Relaxed structures from a DFT study of an O vacancy near the interface of SiO2 on relaxed Si0.25Ge0.75(001)

They can include metastable forms and reference structures, such as a clean host or a free molecule. Learned potentials proposed many of the starting structures, and made any amorphous part.

A periodic cell (Ge70H4O71Si66, charge +2), relaxed in r2SCAN:
211
Lattice="11.2212 0 0 0 11.2212 0 0.0683 0.5976 30.4881" pbc="T T T"
O 10.717 5.355 0.179
O 3.512 11.042 0.348
Ge 6.621 1.124 0.473
O 5.331 9.247 0.452
Si 0.796 1.29 0.586
Si 4.832 4.77 0.652
Si 6.688 6.359 0.712
Ge 1.772 7.473 0.709
Si 9.593 4.343 0.878
Si 9.884 10.058 0.935
Si 2.635 0.26 1.69
Si 5.837 8.313 1.711
Ge 5.62 2.873 1.906
Ge 2.959 5.673 1.928
Ge 8.228 0.093 2.033
Ge 10.963 2.805 2.03
Ge 0.065 8.552 2.13
Ge 8.289 5.647 2.292
Ge 4.061 1.525 3.239
Ge 1.387 4.248 3.27
Ge 4.303 7.193 3.314
Ge 6.961 9.72 3.349
Ge 1.578 9.992 3.358
Ge 9.667 1.441 3.528
Ge 9.786 7.127 3.487
Ge 6.976 4.105 3.574
Si 2.777 2.912 4.731
Ge 5.495 11.243 4.659
Ge 11.224 5.645 4.772
Ge 5.562 5.662 4.809
Si 2.893 8.537 4.759
Si 8.421 8.533 4.844
Ge 11.225 11.271 4.794
Si 8.394 2.84 4.967
Ge 1.437 7.127 6.109
Ge 6.934 1.409 6.171
Ge 1.405 1.53 6.153
Si 4.131 4.282 6.153
Si 9.818 4.273 6.204
Ge 7.027 7.09 6.175
Si 4.191 9.903 6.167
Si 9.813 9.887 6.188
Ge 5.548 2.893 7.545
Ge 11.217 2.913 7.589
Ge 2.794 5.699 7.558
Ge 8.437 5.683 7.585
Ge 5.601 8.534 7.555
Ge 11.217 8.503 7.56
Ge 2.813 11.309 7.559
Ge 8.417 11.277 7.574
Ge 4.174 1.519 9.017
Ge 9.799 1.506 8.996
Ge 1.408 4.305 9.011
Ge 7.011 4.267 8.983
Ge 4.188 7.132 8.979
Ge 9.803 7.123 9.014
Ge 1.414 9.903 8.999
Ge 7.021 9.894 9.011
Si 2.82 2.947 10.401
Si 8.436 2.914 10.381
Ge 5.587 5.701 10.379
Ge 11.193 5.687 10.416
Si 2.826 8.531 10.392
Si 8.412 8.532 10.396
Ge 5.615 11.331 10.412
Ge 11.215 11.315 10.416
Si 9.778 9.913 11.749
Ge 1.436 1.566 11.794
Ge 7.057 1.558 11.801
Si 4.191 4.321 11.773
Si 9.787 4.278 11.778
Ge 1.425 7.113 11.766
Ge 7.005 7.135 11.773
Si 4.209 9.918 11.753
Ge 8.4 5.682 13.149
Ge 11.161 8.508 13.097
Ge 2.894 11.358 13.149
Ge 5.642 3.024 13.175
Ge 11.216 2.969 13.213
Ge 2.811 5.681 13.205
Ge 5.568 8.541 13.184
Ge 8.465 11.333 13.191
Ge 1.374 9.941 14.41
Ge 4.327 1.58 14.592
Ge 9.821 1.577 14.645
Ge 9.811 7.052 14.555
Ge 4.124 7.163 14.629
Ge 7.057 9.899 14.581
Ge 1.425 4.311 14.717
Ge 6.98 4.439 14.706
Si 8.487 8.508 15.917
Si 2.662 8.591 15.899
Si 2.862 2.856 16.042
Si 8.427 3.01 16.009
Ge 0.076 11.331 15.951
Ge 5.755 11.353 16.024
Ge 11.241 5.801 16.128
Ge 5.544 5.918 16.154
Ge 3.76 10.355 17.044
Si 2.031 0.851 17.134
Si 10.296 9.489 17.082
Si 0.839 7.834 17.227
Si 7.222 1.546 17.377
Si 4.228 4.299 17.38
Si 7.053 7.391 17.439
Ge 9.925 4.202 17.5
H 10.953 3.166 17.98
O 8.456 0.926 18.314
O 7.758 6.255 18.352
Si 5.535 2.695 18.545
O 3.267 5.081 18.508
O 6.522 8.534 18.508
H 3.956 9.984 18.511
O 9.872 9.907 18.621
O 1.854 0.824 18.791
O 1.059 7.753 18.871
O 4.349 1.666 19.041
Si 8.926 5.545 19.213
Si 9.04 11.068 19.378
Si 2.889 1.635 19.739
O 9.963 6.696 19.723
Si 2.378 4.66 19.802
O 0.915 5.327 19.785
O 2.201 3.079 19.857
O 6.235 3.299 19.873
Si 0.334 6.825 19.982
Si 6.689 9.18 19.988
O 7.727 10.409 20.054
O 10.047 0.499 20.481
O 8.204 4.904 20.521
O 5.242 9.715 20.516
Si 6.741 4.363 20.954
O 5.632 5.536 21.061
O 7.226 8.082 21.074
O 3.116 1.049 21.213
O 3.061 5.101 21.19
O 3.947 7.554 21.253
O 0.61 7.426 21.46
Si 4.248 6.035 21.712
Si 4.431 9.018 21.74
Si 10.578 0.469 22.012
O 3.149 9.86 22.217
O 6.88 3.57 22.338
O 0.934 11.377 22.275
Si 2.555 11.358 22.404
O 10.186 1.873 22.724
Si 6.964 8.051 22.672
O 9.724 10.568 22.784
O 5.531 8.794 22.942
Si 0.453 7.226 23.052
O 6.932 6.516 23.173
O 10.871 5.85 23.342
O 4.214 5.954 23.336
O 8.117 8.733 23.548
O 10.808 8.407 23.736
O 3.147 0.675 23.824
Si 6.677 3.087 23.846
O 1.891 7.147 23.781
Si 9.538 9.39 23.847
O 5.33 2.219 24.01
Si 9.52 2.239 24.146
O 7.912 2.104 24.205
O 9.913 3.74 24.491
Si 3.154 6.426 24.466
Si 10.129 5.301 24.654
Si 7.159 5.967 24.676
Si 4.174 1.442 24.814
O 6.659 4.427 24.78
O 8.741 6.045 24.976
O 10.124 1.323 25.331
O 2.731 5.107 25.306
O 9.434 9.978 25.366
O 3.845 7.476 25.488
O 3.291 2.542 25.603
O 6.431 6.972 25.718
O 4.862 11.686 25.934
O 11.054 5.532 25.97
O 0.618 10.68 26.063
Si 10.276 11.145 26.07
Si 3.27 3.977 26.31
Si 5.144 7.65 26.431
O 5.309 9.219 26.802
O 4.702 4.351 26.949
Si 4.607 10.635 27.138
O 2.995 10.451 27.231
Si 1.532 11.034 27.339
Si 10.777 5.25 27.512
O 1.335 1.413 27.566
O 2.292 3.874 27.593
O 9.851 11.364 27.666
O 4.966 6.83 27.831
O 10.994 3.684 27.927
O 9.319 5.777 27.97
Si 5.261 5.265 28.146
Si 1.183 2.895 28.181
O 6.841 4.9 28.233
O 0.662 6.21 28.296
O 0.818 10.316 28.646
O 5.069 11.158 28.622
Si 8.102 5.525 29.004
Si 10.579 10.882 29.01
O 4.558 4.946 29.578
H 7.425 2.259 29.736
O 7.591 6.894 29.742
O 1.377 2.713 29.777
Si 0.617 6.736 29.791
O 9.621 9.965 29.935
O 8.678 4.481 30.13
Si 5.073 11.282 30.253
O 10.913 0.692 30.404
H 2.745 9.002 30.402

A periodic cell (Ge70H4O71Si66, charge +1, net moment 1 μB), relaxed in r2SCAN:
211
Lattice="11.2212 0 0 0 11.2212 0 0.0683 0.5976 30.4881" pbc="T T T"
H 2.659 8.476 0.076
O 10.642 5.476 0.168
O 3.521 11.05 0.371
Ge 6.631 1.12 0.489
O 5.341 9.247 0.456
Si 0.803 1.296 0.597
Ge 1.715 7.382 0.571
Si 4.814 4.768 0.663
Si 6.684 6.343 0.711
Si 9.617 4.416 0.856
Si 9.89 10.056 0.96
Si 2.628 0.251 1.709
Si 5.837 8.302 1.711
Ge 5.619 2.874 1.909
Ge 2.93 5.705 1.881
Ge 10.976 2.855 2.005
Ge 8.241 0.1 2.053
Ge 0.102 8.508 2.067
Ge 8.282 5.648 2.305
Ge 4.059 1.528 3.244
Ge 1.41 4.265 3.254
Ge 4.284 7.178 3.295
Ge 6.963 9.72 3.349
Ge 1.548 9.97 3.346
Ge 9.685 1.478 3.509
Ge 9.791 7.154 3.462
Ge 6.967 4.112 3.58
Si 2.776 2.922 4.73
Ge 11.221 5.655 4.747
Si 2.889 8.537 4.743
Ge 5.493 11.242 4.655
Ge 5.552 5.674 4.805
Si 8.425 8.534 4.841
Ge 11.227 11.283 4.777
Si 8.399 2.851 4.962
Ge 1.406 1.533 6.145
Ge 1.435 7.127 6.096
Ge 6.94 1.411 6.16
Si 4.133 4.287 6.152
Si 9.824 4.286 6.194
Ge 7.028 7.094 6.169
Si 4.186 9.9 6.159
Si 9.814 9.9 6.178
Ge 5.553 2.896 7.537
Ge 5.601 8.535 7.548
Ge 11.219 8.51 7.547
Ge 11.219 2.918 7.579
Ge 2.791 5.703 7.552
Ge 8.44 5.689 7.579
Ge 2.813 11.312 7.551
Ge 8.417 11.28 7.569
Ge 4.176 1.521 9.008
Ge 9.801 1.512 8.989
Ge 1.408 4.307 9.006
Ge 7.015 4.27 8.976
Ge 4.186 7.135 8.973
Ge 9.806 7.13 9.006
Ge 1.416 9.904 8.992
Ge 7.021 9.896 9.005
Si 2.823 2.948 10.396
Si 8.438 2.917 10.378
Ge 5.587 5.702 10.372
Ge 11.194 5.69 10.411
Si 2.827 8.533 10.388
Si 8.413 8.535 10.391
Ge 5.615 11.332 10.407
Ge 11.215 11.317 10.408
Si 9.78 9.915 11.745
Ge 1.438 1.566 11.789
Ge 7.059 1.559 11.796
Si 4.193 4.322 11.769
Si 9.789 4.28 11.774
Ge 1.427 7.114 11.763
Ge 7.006 7.135 11.768
Si 4.211 9.919 11.75
Ge 8.401 5.683 13.146
Ge 11.163 8.509 13.094
Ge 2.894 11.358 13.147
Ge 5.644 3.024 13.172
Ge 11.219 2.97 13.209
Ge 2.813 5.682 13.203
Ge 5.569 8.541 13.182
Ge 8.466 11.334 13.189
Ge 1.376 9.939 14.411
Ge 4.328 1.58 14.59
Ge 9.823 1.577 14.643
Ge 9.813 7.052 14.553
Ge 4.127 7.163 14.63
Ge 7.059 9.898 14.579
Ge 1.427 4.311 14.715
Ge 6.982 4.437 14.705
Si 8.488 8.506 15.917
Si 2.663 8.589 15.903
Si 2.864 2.857 16.043
Si 8.429 3.008 16.01
Ge 0.079 11.331 15.952
Ge 5.757 11.352 16.023
Ge 11.243 5.8 16.128
Ge 5.547 5.917 16.156
Ge 3.761 10.355 17.045
Si 2.033 0.851 17.135
Si 10.298 9.487 17.08
Si 0.84 7.831 17.233
Si 7.224 1.542 17.377
Si 4.231 4.298 17.382
Si 7.058 7.387 17.444
Ge 9.927 4.201 17.501
H 10.955 3.166 17.983
O 8.456 0.921 18.318
O 7.762 6.253 18.36
Si 5.538 2.694 18.545
O 3.273 5.078 18.515
O 6.529 8.53 18.515
H 3.958 9.987 18.513
O 9.871 9.899 18.62
O 1.856 0.826 18.793
O 1.056 7.751 18.879
O 4.353 1.666 19.044
Si 8.929 5.539 19.22
Si 9.043 11.063 19.378
Si 2.893 1.633 19.743
O 9.965 6.687 19.735
Si 2.384 4.659 19.81
O 0.922 5.326 19.793
O 2.206 3.078 19.866
O 6.239 3.298 19.873
Si 0.336 6.823 19.995
Si 6.697 9.174 19.996
O 7.733 10.405 20.06
O 10.058 0.491 20.476
O 8.207 4.896 20.527
O 5.25 9.711 20.522
Si 6.744 4.354 20.963
O 5.637 5.528 21.07
O 7.234 8.077 21.082
O 3.121 1.042 21.213
O 3.067 5.098 21.198
O 3.957 7.549 21.253
O 0.611 7.421 21.473
Si 4.254 6.032 21.723
Si 4.439 9.012 21.747
Si 10.584 0.456 22.01
O 3.156 9.855 22.218
O 6.878 3.551 22.34
O 0.941 11.367 22.272
Si 2.562 11.352 22.409
O 10.188 1.859 22.715
Si 6.972 8.043 22.683
O 9.73 10.551 22.773
O 5.537 8.786 22.947
Si 0.46 7.224 23.07
O 6.943 6.508 23.18
O 4.221 5.957 23.344
O 10.887 5.848 23.363
O 8.121 8.732 23.555
O 10.814 8.407 23.747
O 3.153 0.671 23.825
O 1.906 7.159 23.784
Si 6.687 3.072 23.854
Si 9.543 9.39 23.857
O 5.341 2.202 24.021
Si 9.524 2.227 24.14
O 7.917 2.076 24.201
O 9.885 3.74 24.45
Si 3.16 6.428 24.48
Si 10.139 5.289 24.672
Si 7.173 5.961 24.687
Si 4.175 1.437 24.827
O 6.68 4.415 24.78
O 8.755 6.05 24.98
O 10.148 1.322 25.321
O 2.731 5.106 25.303
O 9.435 9.994 25.365
O 3.857 7.473 25.499
O 3.295 2.552 25.589
O 6.437 6.969 25.718
O 4.844 11.676 25.949
O 11.062 5.471 25.983
O 0.619 10.664 26.08
Si 10.286 11.15 26.082
Si 3.268 3.979 26.316
Si 5.155 7.643 26.448
O 5.316 9.214 26.813
O 4.704 4.357 26.943
O 2.99 10.419 27.245
Si 4.598 10.623 27.159
Si 1.533 11.026 27.359
O 1.374 1.41 27.541
Si 10.8 5.212 27.543
O 2.299 3.866 27.594
O 9.855 11.386 27.668
O 4.986 6.819 27.841
O 10.996 3.625 27.923
O 9.303 5.705 27.948
Si 1.198 2.88 28.187
O 6.837 4.865 28.238
Si 5.264 5.249 28.16
O 0.649 6.143 28.335
O 5.06 11.159 28.634
O 0.807 10.348 28.672
Si 8.104 5.491 29.008
Si 10.561 10.904 29.03
O 4.561 4.928 29.586
Si 0.2 7.095 29.591
H 7.431 2.253 29.749
O 7.578 6.865 29.735
O 1.416 2.67 29.774
O 9.557 10.034 29.946
O 8.675 4.47 30.154
Si 5.075 11.284 30.27
O 10.914 0.706 30.428

A periodic cell (Ge70H4O71Si66), relaxed in r2SCAN:
211
Lattice="11.2212 0 0 0 11.2212 0 0.0683 0.5976 30.4881" pbc="T T T"
O 10.545 5.642 0.133
H 2.702 8.505 0.249
Ge 1.695 7.342 0.424
O 3.542 11.075 0.376
Ge 6.652 1.122 0.502
O 5.359 9.258 0.46
Si 0.798 1.286 0.592
Si 4.797 4.776 0.689
Si 6.678 6.335 0.711
Si 9.646 4.505 0.824
Si 9.879 10.074 0.993
Si 2.626 0.247 1.708
Si 5.839 8.3 1.709
Ge 5.62 2.878 1.907
Ge 2.91 5.736 1.855
Ge 10.998 2.907 1.967
Ge 0.11 8.47 1.993
Ge 8.248 0.121 2.09
Ge 8.279 5.653 2.314
Ge 4.056 1.532 3.24
Ge 1.435 4.28 3.246
Ge 4.276 7.173 3.284
Ge 1.523 9.944 3.31
Ge 9.796 7.177 3.442
Ge 6.964 9.725 3.354
Ge 9.706 1.529 3.492
Ge 6.96 4.122 3.583
Si 2.779 2.929 4.73
Ge 11.221 5.665 4.726
Si 2.885 8.544 4.725
Ge 5.488 11.245 4.652
Ge 0.011 11.294 4.749
Ge 5.549 5.691 4.803
Si 8.432 8.538 4.841
Si 8.406 2.87 4.959
Ge 6.947 1.418 6.148
Ge 1.408 1.532 6.135
Si 4.138 4.295 6.149
Ge 1.434 7.131 6.083
Si 9.831 4.303 6.189
Ge 7.034 7.099 6.17
Si 4.18 9.902 6.151
Si 9.818 9.916 6.164
Ge 5.559 2.901 7.53
Ge 2.79 5.71 7.545
Ge 5.6 8.541 7.541
Ge 11.222 8.52 7.533
Ge 2.813 11.314 7.546
Ge 11.222 2.923 7.568
Ge 8.447 5.699 7.579
Ge 8.419 11.287 7.562
Ge 4.18 1.525 9.001
Ge 9.803 1.519 8.982
Ge 1.409 4.311 9
Ge 7.021 4.275 8.971
Ge 4.187 7.141 8.967
Ge 9.812 7.141 9.002
Ge 1.418 9.907 8.988
Ge 7.021 9.902 8.997
Si 8.442 2.922 10.376
Si 2.826 2.953 10.39
Ge 5.588 5.706 10.365
Ge 11.197 5.696 10.407
Si 2.829 8.536 10.387
Si 8.414 8.542 10.387
Ge 5.617 11.337 10.402
Ge 11.216 11.321 10.402
Si 4.214 9.923 11.748
Si 9.782 9.92 11.742
Ge 1.44 1.569 11.783
Ge 7.061 1.562 11.792
Si 4.195 4.326 11.766
Si 9.793 4.286 11.772
Ge 1.43 7.116 11.762
Ge 7.008 7.138 11.762
Ge 8.403 5.686 13.144
Ge 11.164 8.512 13.091
Ge 2.895 11.36 13.145
Ge 5.645 3.026 13.169
Ge 11.222 2.972 13.207
Ge 2.816 5.684 13.202
Ge 5.572 8.543 13.179
Ge 8.468 11.337 13.187
Ge 1.378 9.94 14.411
Ge 4.33 1.582 14.588
Ge 9.826 1.578 14.64
Ge 9.814 7.055 14.551
Ge 4.129 7.164 14.63
Ge 7.061 9.899 14.577
Ge 1.43 4.313 14.714
Ge 6.984 4.437 14.703
Si 8.49 8.507 15.918
Si 2.663 8.588 15.905
Si 2.867 2.858 16.045
Si 8.429 3.005 16.01
Ge 0.081 11.332 15.952
Ge 5.759 11.351 16.022
Ge 11.243 5.801 16.128
Ge 5.549 5.917 16.156
Ge 3.763 10.355 17.046
Si 2.035 0.852 17.136
Si 10.3 9.487 17.082
Si 0.84 7.829 17.236
Si 7.226 1.539 17.378
Si 4.236 4.296 17.385
Si 7.059 7.387 17.444
Ge 9.925 4.202 17.5
H 10.953 3.168 17.987
O 8.454 0.917 18.327
O 7.762 6.255 18.365
Si 5.542 2.688 18.548
O 3.278 5.076 18.52
O 6.528 8.529 18.516
H 3.958 9.989 18.515
O 9.875 9.899 18.623
O 1.857 0.826 18.796
O 1.054 7.747 18.884
O 4.355 1.661 19.047
Si 8.927 5.536 19.222
Si 9.046 11.059 19.384
Si 2.896 1.628 19.747
O 9.965 6.681 19.74
Si 2.386 4.657 19.812
O 0.92 5.317 19.784
O 2.214 3.075 19.873
O 6.246 3.283 19.878
Si 0.336 6.814 19.998
Si 6.697 9.167 19.999
O 7.738 10.394 20.066
O 10.06 0.486 20.482
O 8.204 4.891 20.529
O 5.253 9.71 20.526
Si 6.747 4.341 20.971
O 5.63 5.507 21.074
O 7.227 8.064 21.081
O 3.122 1.034 21.216
O 3.058 5.105 21.2
O 3.969 7.545 21.254
O 0.616 7.402 21.477
Si 4.254 6.026 21.73
Si 4.445 9.009 21.752
Si 10.585 0.442 22.019
O 3.161 9.851 22.222
O 6.891 3.537 22.345
O 0.945 11.356 22.273
Si 2.564 11.348 22.417
O 10.187 1.839 22.73
Si 6.972 8.028 22.685
O 9.734 10.526 22.766
O 5.543 8.784 22.95
Si 0.466 7.205 23.077
O 6.931 6.495 23.179
O 4.221 5.952 23.347
O 10.901 5.826 23.371
O 8.129 8.71 23.547
O 10.818 8.39 23.744
O 3.153 0.671 23.829
O 1.917 7.159 23.781
Si 6.694 3.058 23.862
Si 9.547 9.371 23.859
O 5.351 2.18 24.013
O 7.923 2.067 24.215
Si 9.533 2.206 24.163
O 9.901 3.719 24.459
Si 3.164 6.426 24.489
Si 10.15 5.271 24.686
Si 7.174 5.95 24.689
Si 4.179 1.435 24.834
O 6.673 4.405 24.781
O 8.757 6.032 24.954
O 10.152 1.284 25.33
O 2.726 5.106 25.302
O 9.431 9.973 25.362
O 3.869 7.468 25.502
O 3.313 2.568 25.577
O 6.443 6.965 25.716
O 11.062 5.462 25.992
O 4.842 11.672 25.954
O 0.615 10.617 26.106
Si 10.287 11.113 26.103
Si 3.263 3.985 26.325
Si 5.164 7.639 26.459
O 5.317 9.214 26.812
O 4.692 4.371 26.954
Si 4.595 10.62 27.171
O 2.989 10.417 27.25
Si 1.532 11.032 27.371
O 1.387 1.423 27.462
O 2.289 3.865 27.592
Si 10.787 5.202 27.562
O 9.848 11.345 27.678
O 4.999 6.819 27.85
O 10.981 3.598 27.898
O 9.251 5.637 27.898
Si 1.185 2.866 28.164
Si 5.25 5.247 28.189
O 6.811 4.828 28.273
O 0.589 6.12 28.382
O 5.067 11.162 28.637
O 0.83 10.423 28.72
Si 8.094 5.47 29.01
Si 10.539 10.866 29.056
Si 11.197 7.306 29.424
O 4.533 4.942 29.606
O 1.411 2.611 29.741
O 7.551 6.846 29.725
H 7.465 2.256 29.771
O 9.459 10.11 29.983
O 8.691 4.478 30.167
Si 5.091 11.294 30.276
O 10.903 0.7 30.465

A periodic cell (Ge70H4O71Si66, charge +2), relaxed in r2SCAN:
211
Lattice="11.2212 0 0 0 11.2212 0 0.0683 0.5976 30.4881" pbc="T T T"
O 10.449 5.849 0.029
H 2.738 8.532 0.073
O 11.127 0.336 0.34
O 3.588 11.198 0.406
Ge 6.694 1.216 0.457
Ge 1.713 7.474 0.484
O 5.372 9.365 0.472
Si 4.816 4.857 0.703
Si 6.683 6.448 0.716
Si 0.955 1.523 0.766
Si 9.656 4.654 0.802
Si 10.124 10.341 0.798
Si 5.883 8.433 1.716
Si 2.774 0.426 1.782
Ge 5.698 2.972 1.916
Ge 2.925 5.846 1.871
Ge 8.364 0.21 1.975
Ge 11.054 3.139 2.029
Ge 0.153 8.673 2.004
Ge 8.323 5.813 2.313
Ge 4.185 1.653 3.298
Ge 1.466 4.445 3.304
Ge 4.3 7.312 3.27
Ge 7.073 9.873 3.302
Ge 1.613 10.087 3.307
Ge 9.716 1.668 3.429
Ge 9.874 7.318 3.415
Ge 7.032 4.241 3.557
Ge 5.6 0.132 4.679
Ge 0.049 0.211 4.718
Si 2.841 3.049 4.747
Ge 0.043 5.821 4.778
Ge 5.582 5.806 4.784
Si 2.931 8.667 4.755
Si 8.484 8.662 4.829
Si 8.449 2.977 4.969
Ge 1.451 1.641 6.118
Si 4.193 4.407 6.147
Ge 7.076 7.211 6.136
Ge 1.486 7.264 6.108
Si 4.252 10.014 6.146
Si 9.874 10.039 6.138
Ge 7.011 1.528 6.167
Si 9.872 4.412 6.182
Ge 2.858 0.195 7.549
Ge 8.476 0.161 7.587
Ge 0.043 3.02 7.579
Ge 5.597 3.002 7.559
Ge 2.838 5.812 7.572
Ge 8.468 5.799 7.583
Ge 0.038 8.643 7.56
Ge 5.647 8.63 7.557
Ge 4.215 1.612 9.005
Ge 9.85 1.614 8.988
Ge 1.452 4.397 8.998
Ge 7.059 4.371 8.979
Ge 4.234 7.232 8.975
Ge 9.843 7.234 8.991
Ge 1.466 10.01 8.993
Ge 7.065 9.99 8.997
Si 2.849 3.024 10.417
Si 8.474 3.002 10.401
Ge 5.619 5.787 10.402
Ge 11.226 5.779 10.416
Si 2.86 8.617 10.411
Si 8.441 8.616 10.41
Ge 0.034 11.409 10.43
Ge 5.646 11.409 10.423
Si 9.816 9.99 11.742
Ge 1.468 1.638 11.809
Ge 7.088 1.63 11.797
Si 4.217 4.395 11.775
Si 9.829 4.364 11.782
Ge 1.459 7.185 11.766
Ge 7.038 7.214 11.783
Si 4.246 9.988 11.764
Ge 11.182 8.569 13.113
Ge 11.242 3.037 13.242
Ge 5.658 3.079 13.184
Ge 2.825 5.738 13.227
Ge 8.431 5.754 13.172
Ge 5.589 8.6 13.221
Ge 2.91 11.407 13.177
Ge 8.49 11.39 13.203
Ge 1.395 9.975 14.437
Ge 4.346 1.623 14.595
Ge 9.838 7.119 14.579
Ge 7.096 9.947 14.598
Ge 9.846 1.618 14.653
Ge 7.005 4.482 14.696
Ge 4.136 7.206 14.652
Ge 1.446 4.367 14.752
Si 2.66 8.611 15.943
Si 8.428 3.039 16.004
Si 8.51 8.555 15.965
Ge 0.083 11.358 15.974
Ge 5.767 11.391 16.027
Si 2.884 2.881 16.058
Ge 11.234 5.84 16.169
Ge 5.567 5.932 16.152
Ge 3.78 10.382 17.043
Si 2.046 0.864 17.141
Si 10.306 9.541 17.161
Si 0.832 7.861 17.299
Si 7.226 1.577 17.38
Si 4.271 4.304 17.385
Si 7.041 7.413 17.444
Ge 9.895 4.219 17.511
H 10.914 3.166 17.967
O 8.437 0.942 18.317
O 7.727 6.29 18.384
O 3.3 5.113 18.469
O 6.455 8.57 18.458
H 3.98 10.023 18.509
Si 5.536 2.673 18.576
O 9.894 9.987 18.69
O 1.865 0.782 18.793
O 1.027 7.719 18.94
O 4.368 1.592 18.988
Si 8.86 5.522 19.241
Si 8.989 11.113 19.43
O 0.877 5.204 19.561
Si 2.924 1.585 19.73
Si 2.372 4.629 19.714
O 2.279 3.047 19.77
O 9.94 6.624 19.757
O 6.187 3.207 19.953
Si 0.322 6.674 19.965
Si 6.607 9.186 19.959
O 7.664 10.402 20.031
O 8.13 4.857 20.525
O 5.162 9.727 20.483
O 9.904 0.632 20.558
Si 6.684 4.306 21.015
O 7.094 8.033 21.001
O 2.964 5.113 21.122
O 5.561 5.47 21.056
O 3.149 1.036 21.211
O 3.893 7.536 21.171
O 0.685 6.998 21.491
Si 4.17 6.019 21.661
Si 4.337 9.003 21.693
Si 10.512 11.452 22.025
O 3.045 9.842 22.157
O 10.103 9.898 22.182
O 0.903 11.521 22.227
O 6.852 3.539 22.411
Si 2.508 11.363 22.39
Si 6.866 8.037 22.615
O 5.425 8.756 22.896
Si 0.398 6.721 23.054
O 9.809 1.14 23.16
O 6.923 6.524 23.167
O 4.143 5.931 23.269
O 10.985 5.259 23.373
O 8.018 8.853 23.358
O 10.461 7.71 23.546
Si 9.605 9.05 23.453
O 3.071 0.62 23.83
Si 6.505 3.09 23.92
O 1.772 6.939 23.877
O 5.138 2.243 24.003
O 7.668 2.103 24.434
Si 9.256 1.846 24.51
Si 3.137 6.321 24.476
O 9.975 3.269 24.678
Si 10.121 4.862 24.69
Si 7.121 5.913 24.658
O 6.387 4.468 24.783
O 8.703 5.636 24.832
O 9.834 9.821 24.812
Si 4.073 1.378 24.854
O 2.841 4.98 25.311
O 3.865 7.411 25.422
O 3.186 2.402 25.734
O 6.491 7.007 25.7
O 9.549 0.942 25.828
O 4.824 11.596 25.903
O 10.975 5.275 26
Si 10.204 10.703 26.061
O 0.598 10.822 26.151
Si 3.223 3.865 26.395
Si 5.134 7.611 26.407
O 5.159 9.173 26.861
O 4.648 4.156 27.102
Si 4.521 10.637 27.182
O 9.691 9.919 27.396
O 2.915 10.629 27.371
Si 1.402 11.129 27.518
O 2.156 3.91 27.59
Si 10.724 5.279 27.58
O 1.161 1.473 27.826
O 4.94 6.723 27.755
O 9.216 5.804 27.918
O 10.931 3.788 28.224
Si 5.221 5.189 28.189
O 0.523 6.38 28.217
O 6.803 4.851 28.304
Si 1.121 2.98 28.377
O 5.087 11.194 28.627
O 0.721 10.246 28.704
Si 10.477 9.505 28.761
Si 8.057 5.562 29.011
Si 0.127 7.372 29.448
H 7.454 2.414 29.729
O 4.536 4.998 29.651
O 7.511 6.947 29.715
O 1.554 2.903 29.934
O 9.6 10.184 29.966
O 8.684 4.607 30.19
Si 5.111 11.388 30.247
